Simulation summary

| crystal | space group | method | remark | aa component of the squared intraband plasma frequency, (ħω_p,aa)² [eV²] | square of the intraband plasma energy along the c axis [eV²] |
|---|---|---|---|---|---|
| ScOs2 | P63/mmc | DFT-r2SCAN | not checked against measurements | 10.1 | 30.6 |